Simulation summary

formula & symmetry & system & theory & remark & calculated energy gap [eV] & measured \\
\hline
PtCuGa4 & P4/mmm & - & r2SCAN+SOC & - & 0.0 & - \\
VPtGa & I4mm & (100) surface, 9.7 Å film & DFT (PBEsol) & - & 0.0 & - \\
La3Ag4Sn2Ge2 & C2/m & (110)-oriented surface, 19.4 Å slab & HSE06 hybrid DFT & - & 0.0 & - \\
SrRuNiO6 & P312 & (11-20) surface, 10.0 Å film & r2SCAN meta-GGA & - & 0.5 & - \\
YGa6 & P4/nbm & - & mBEEF & - & 0.0 & - \\
RhPdZnAl & P4mm & - & DFT-LDA & - & 0.0 & - \\
Ca2MgAsSb & Cmc21 & - & DFT (PBEsol) & - & 1.0 & - \\
AuInTe2 & Pccm & sheet, 1 layer & GW (G0W0 from r2SCAN) & - & 3.4 & - \\
FrAuSe & Cmcm & (100) surface, 7.3 Å film & DFT (PBEsol) & - & 1.7 & - \\
RhAuCu2 & P4/mmm & (110)-oriented surface, 3.9 Å slab & HSE06 hybrid DFT & - & 0.0 & - \\
Cd2HgTe3 & Cc & (010)-oriented surface, 13.8 Å slab & HISS & - & 1.9 & - \\
Ag2HgGeTeSSe2 & P1 & - & DFT (PBEsol) & doubtful: the gap is so narrow that the bands may be crossed or inverted & 0.0 & - \\
orthorhombic CsPbBr3 & Pnma & - & vdW-DF-C09 & - & 2.8 & - \\
ordered NiGe0.25Si0.75 & Pmn2_1 & - & HSE06 hybrid DFT & - & 0.0 & - \\
Cs3F2Cl & P-3m1 & (10-10)-oriented surface, 11.4 Å slab & optB88-vdW & - & 3.8 & - \\
Ca2AgN & Cmcm & (001)-oriented surface, 4.9 Å slab & HSE06 hybrid DFT & - & 0.0 & - \\
tetragonal Ba2MgSi2O7 & - & - & HSE06 hybrid DFT & - & 6.3 & Ba2MgSi2O7 (phase not stated): band gap 7.44 eV (approximate, host of Eu-doped phosphor, photoluminescence excitation) \\
LiCu8 & C2/m & - & r2SCAN meta-GGA & - & 0.0 & - \\
Sn3SeTe2 & P-3m1 & (11-20) surface, 8.7 Å film & HSE06 hybrid DFT & - & 1.1 & - \\
Ti2ZnAl3 & P6_3/mmc & (10-10)-oriented surface, 8.9 Å slab & r2SCAN meta-GGA & - & 0.0 & - \\
NaPSe3 & C2/m & (110) surface, 12.0 Å film & WC & - & 1.4 & - \\
TaMoS4 & Pmma & - & HISS+SOC & - & 0.0 & - \\
HfRuPdGa & I-4m2 & (100)-oriented surface, 6.3 Å slab & r2SCAN+rVV10 & - & 0.0 & - \\
Cu2ZnGeSe4 & Fmm2 & - & LAK & - & 0.4 & Cu2ZnGeSe4 (phase not stated): band gap 1.6 eV (direct) \\